Computed values

The (130) surface of LaScO3 in Imma was studied in r2SCAN meta-GGA, where its surface energy σ equals 1.43 J/m^2.

The (111) surface of Os2TaAl in Fm-3m was studied in r2SCAN meta-GGA, where its surface energy σ equals 3.75 J/m^2.

Within DFT (PBE), the (0001) surface of NbSeS in P63/mmc is found to have a surface energy σ of 0.01 J/m^2.

Within r2SCAN meta-GGA, the (001) surface of TbFe2Si2 in I4/mmm (no spin) is found to have a surface energy σ of 1.79 J/m^2.